Simulation summary

tetragonal FePd₆Ag intermetallic [P4/mmm, No. 123] by EAM (force field) => VRH shear modulus G 48.49 GPa, Hill-averaged Young's modulus 133.6 GPa, elastic modulus C11 221.4 GPa, elastic modulus C12 165.9 GPa, elastic modulus C13 162.0 GPa, elastic modulus C33 212.1 GPa
tetragonal Ru₂CoSn intermetallic [P4₂/mmc, No. 131] by SevenNet-l3i5 (machine-learned potential) => VRH shear modulus G 32.92 GPa, Hill-averaged Young's modulus 93.93 GPa, largest normal-mode wavenumber at the simulation cell's Brillouin-zone center 251.2 cm-1, total-energy difference E − E(ordered Fm3̄m) 30.48 meV atom⁻¹, Poisson's ratio (Voigt–Reuss–Hill average) 0.427
rhombohedral Ge1 Ni4 Si3 [R3, No. 146] by MACE-MPA-0 (machine-learned potential) => VRH shear modulus G 55.22 GPa, Hill-averaged Young's modulus 149.8 GPa, elastic modulus C11 264.9 GPa, elastic modulus C12 131.7 GPa, elastic modulus C13 137.2 GPa, elastic modulus C33 230.1 GPa
cubic Mg4 O8 Si1 Sn1 [F4̄3m, No. 216] by SevenNet-0+D3(BJ) (machine-learned potential) => VRH shear modulus G 76.45 GPa, Hill-averaged Young's modulus 196.7 GPa, elastic modulus C11 233.8 GPa, elastic modulus C12 113.4 GPa, elastic modulus C44 89.73 GPa, Poisson's ratio (Voigt–Reuss–Hill average) 0.286